{"compound": "ordered Zr1.5Ti1.5Mo2Te1.5Se3.5S5", "space_group": "P3", "method": "r2SCAN+rVV10", "energy above competing phases [meV/atom]": 29, "states at Fermi level [per eV per atom]": 0.11}